When Au3Sc2Zn5 [Cmc21] is calculated with r²SCAN, the E_form is -0.46 eV atom⁻¹.

When HgI6PaTl2 [R3] is calculated with r2SCAN+rVV10, the E_form is -0.80 eV atom⁻¹.

We ran r²SCAN on AlGeSc [Cmcm] and found that its E_form is -0.64 eV atom⁻¹.

We ran r2SCAN+U on CoGaLa2O6 [R-3] and found that its E_form is -2.80 eV atom⁻¹.

We ran r2SCAN+rVV10 on Cl6H2Po [C2/c] and found that its E_form is -0.78 eV atom⁻¹.

When Mg12Nd [I4/mmm] is calculated with r²SCAN, the E_form is -0.06 eV atom⁻¹.

When Nb4Si3V [I4/mcm] is calculated with r²SCAN, the E_form is -0.71 eV atom⁻¹.

When Bi4Ti5 [I4/m] is calculated with r²SCAN, the E_form is -0.26 eV atom⁻¹.

When B2PRh6 [C2/m] is calculated with r²SCAN, the E_form is -0.42 eV atom⁻¹.

We ran r2SCAN+U on BrCoO2Ra [Cmcm] and found that its E_form is -1.96 eV atom⁻¹.

When LaGeSi [Immm] is calculated with r²SCAN, the E_form is -0.69 eV atom⁻¹.

When TlBa2OsO6 [C2/m] is calculated with r²SCAN, the E_form is -1.91 eV atom⁻¹.